Crystal  Symmetry  System  lab value  Theory  Bulk modulus [GPa]
K2HgGeTe4  I-42m  -  -  r²SCAN+rVV10  22
ilmenite LiNbO3  -  -  LiNbO3 (R3c): bulk modulus = 112 GPa  r²SCAN  91
TaNiP  P-62m  -  -  r²SCAN  235
double perovskite Ba2YBiO6  Fm-3m, #225  -  -  r²SCAN  128
La2TcN3  Immm, #71  spin-restricted  -  r²SCAN  161
PtVO4  Cmmm, #65  -  -  r²SCAN  266
LaNiIrO6  P312, #149  -  -  r²SCAN  155
Cu7V6O19  P-1, #2  -  -  r²SCAN+U  134
Cu2MgSiS4  Pmn2_1, #31  -  -  r²SCAN  80
SrPd2As2  I4/mmm, #139  -  -  r²SCAN+rVV10  95
MgAl  I4_1/amd, #141  -  -  r²SCAN  60
chalcopyrite BeSnAs2  -  -  -  r²SCAN+rVV10  70
La3PN5  P-1, #2  -  -  r²SCAN+rVV10  117
Ca2NiTeO6  P2_1/c, #14  -  -  r²SCAN+U  151
SrMg2N2  P-3m1  -  -  r²SCAN+rVV10  104
NaSrVO4  Cmcm  -  -  r²SCAN  69
alpha-Li3BO3  -  -  -  r²SCAN  80
Mn2GaSn  I4mm, #107  -  -  r²SCAN  70
Mg2RhCu3  R-3m  -  -  r²SCAN  120
Mn2GaGe  P4/mmm  -  -  r²SCAN  78
Sm2Co2Ga  Immm  -  -  GGA-PBEsol  99
Sr2TeCl2  P-3m1  -  -  r²SCAN  36
Magnéli phase V8O15  -  -  -  r²SCAN+U  207
FeB-type ZrGe  -  -  -  r²SCAN  132
PrMn2Si2C  P4/mmm, #123  -  -  r²SCAN  120
CsBeScSe3  Cmcm  -  -  r²SCAN  32
rhombohedral Cr2Se3  R-3, #148  -  -  r²SCAN  62
LiAg4F5  I4  -  -  r²SCAN+rVV10  73
Mn2CrSbO6  R3  -  -  r²SCAN+U  165
NaCdAs  P4/nmm  -  -  r²SCAN  37
ScHf5N6  C2/m, #12  -  -  r²SCAN  271
Li2Cu5Si4O14  P-1, #2  -  -  r²SCAN+U  84